Within rSCAN, a neutral Ca vacancy in cubic Ca3PCl3 (28-atom host supercell) (remark: doubtful: the moment doesn't fit the electron count, so bands are partly filled on this k-mesh) is found to have a cell spin magnetic moment of 1.315 μB and a maximum local spin moment of 0.270 μB. Within PBEsol, Ge substituting for Ga in a sheet of ordered In0.5Ga0.5Se0.5Te0.5 (1 of 9 replaced) (remark: doubtful) is found to have a cell spin magnetic moment of 0.500 μB and a maximum local spin moment of 0.070 μB. Ca substituting for Y in YNbO4 (P2/c) (1 in 4) was studied in TPSS, where its cell spin magnetic moment equals 0.947 μB and its maximum local spin moment equals 0.067 μB. Within PBEsol, N substituting for O (site 1 of 3) in ordered Mg0.4Zn0.6O (C2/m) (1 of 15 replaced) is found to have a cell spin magnetic moment of 1 μB and a maximum local spin moment of 0.329 μB. A neutral Ga vacancy (site 4 of 6) in Ga6PAs2Sb3 (Pm) (24-atom host supercell) was studied in RPBE (remark: doubtful), where its cell spin magnetic moment equals 0.206 μB and its maximum local spin moment equals 0.045 μB. Within PBEsol, Pb substituting for vanadium in VOF (R-3m) (1 of 8 replaced) is found to have a cell spin magnetic moment of 13 μB and a maximum local spin moment of 1.868 μB. C substituting for N (site 4 of 4) in ordered MgGe0.5Si0.5N2 (Pc) (1 of 16 replaced) was studied in PBEsol, where its cell spin magnetic moment equals 0.998 μB and its maximum local spin moment equals 0.338 μB. Within HSE06, I substituting for S (site 1 of 2) in ordered ZnS0.8Te0.2 (I-4m2) (25% I doping) (remark: doubtful) is found to have a cell spin magnetic moment of 0.111 μB and a maximum local spin moment of 0.028 μB. Within r2SCAN, a neutral Cu interstitial defect in Mg2TiGeO6 (R3) (40-atom host supercell) is found to have a cell spin magnetic moment of 1 μB and a maximum local spin moment of 0.381 μB. N substituting for O (next to 2 Ge and 1 Ti) in TiGeO4 (Cmmm) (25% N) was studied in LDA, where its cell spin magnetic moment equals 0.998 μB and its maximum local spin moment equals 0.296 μB. Mg substituting for Si (site 4 of 4) in ordered Ge0.2Si0.8 (R-3m) (4.17% Mg doping) was studied in r2SCAN (remark: doubtful: the moment doesn't fit the electron count, so bands are partly filled on this k-mesh), where its cell spin magnetic moment equals 0.868 μB and its maximum local spin moment equals 0.057 μB. Within PBE, Pb substituting for Al (site 1 of 3) in InGa2Al3N6 (P3m1) (1 of 9 replaced) is found to have a cell spin magnetic moment of 0.922 μB and a maximum local spin moment of 0.141 μB. Within PBE, Ag substituting for Zn in cubic perovskite KZnF3 (Pm-3m) (1 in 8) is found to have a cell spin magnetic moment of 1 μB and a maximum local spin moment of 0.460 μB. N substituting for O in LiBiO3 (R-3c) (16.7% N doping) was studied in RPBE, where its cell spin magnetic moment equals 1 μB and its maximum local spin moment equals 0.988 μB. Within HSE06, Al substituting for Si (site 1 of 5) in GeSi5N8 (Pm) (20% Al) (remark: doubtful) is found to have a cell spin magnetic moment of 0.002 μB and a maximum local spin moment of 0.262 μB. Within PBEsol, a neutral Ge vacancy in hexagonal GeO2 (27-atom host supercell) is found to have a cell spin magnetic moment of 4 μB and a maximum local spin moment of 0.837 μB. Within PBE+D3(BJ), Sb substituting for Se in β-InSe (1 of 16 replaced) (remark: doubtful: the moment doesn't fit the electron count, so bands are partly filled on this k-mesh) is found to have a cell spin magnetic moment of 0.595 μB and a maximum local spin moment of 0.063 μB. A neutral P vacancy (site 2 of 2) in Al6P2AsSb3 (Pmm2) (48-atom host supercell) was studied in optB88-vdW (remark: doubtful), where its cell spin magnetic moment equals 0.333 μB and its maximum local spin moment equals 0.090 μB. Neutral interstitial Zr in ZrO2 (Pbcn) (24-atom host supercell) was studied in PBE, where its cell spin magnetic moment equals 2 μB. Within r2SCAN, a neutral Zn vacancy (site 2 of 2) in MgZn3O4 (Amm2) (32-atom cell) is found to have a cell spin magnetic moment of 2 μB and a maximum local spin moment of 0.362 μB. Within LDA, In substituting for Zn in ZnS (P3m1) (1 of 18 replaced) (remark: doubtful) is found to have a cell spin magnetic moment of 0.333 μB and a maximum local spin moment of 0.142 μB. Within r2SCAN+rVV10, In substituting for Si in willemite-II Si3N4 (I-43d) (1 of 12 replaced) is found to have a cell spin magnetic moment of 1 μB and a maximum local spin moment of 0.090 μB. Within PBE, a neutral P vacancy in cristobalite-type BPO4 (I-4) (30-atom cell) is found to have a cell spin magnetic moment of 1 μB and a maximum local spin moment of 0.145 μB. Within LDA, a neutral In vacancy (site 3 of 5) in ordered InP0.8As0.2 (Cm) (30-atom host supercell) (remark: doubtful) is found to have a cell spin magnetic moment of 1 μB. Sb substituting for Se (site 3 of 5) in W4Se5Te3 (P3m1) (1 in 15) was studied in LDA (remark: doubtful), where its cell spin magnetic moment equals 0.212 μB and its maximum local spin moment equals 0.046 μB. Within PBEsol, a neutral W vacancy (site 3 of 3) in ordered W0.75Mo0.25O3 (P4) (32-atom host supercell) (remark: doubtful) is found to have a cell spin magnetic moment of 1.993 μB. Within PBEsol, Nb substituting for W in Na2SnWO6 (R-3) (1 of 4 replaced) (remark: doubtful) is found to have a cell spin magnetic moment of 0.290 μB and a maximum local spin moment of 0.019 μB. Pb substituting for In in ordered In0.5Ga0.5AlO3 (R3) (1 of 4 replaced) was studied in TPSS, where its cell spin magnetic moment equals 0.926 μB and its maximum local spin moment equals 0.231 μB. A neutral Zr vacancy in Zr3N4 (I-43d) (28-atom host supercell) was studied in PBEsol, where its cell spin magnetic moment equals 4.001 μB and its maximum local spin moment equals 0.332 μB. Sn substituting for Lu in LaY2LuO6 (P3m1) (1 of 4 replaced) was studied in vdW-DF (remark: doubtful), where its cell spin magnetic moment equals 1 μB and its maximum local spin moment equals 0.341 μB. Ga substituting for Pb in 2H-PbI2 (P-3m1) (-0.75% biaxial strain in the (0001) plane, 1/9 doping) was studied in r2SCAN, where its cell spin magnetic moment equals 1 μB and its maximum local spin moment equals 0.312 μB. Neutral Zn on the Ti site in CsCl-type TiZn (32-atom host supercell) was studied in PBEsol (remark: doubtful: the moment doesn't fit the electron count, so bands are partly filled on this k-mesh), where its cell spin magnetic moment equals 0.973 μB and its maximum local spin moment equals 0.094 μB.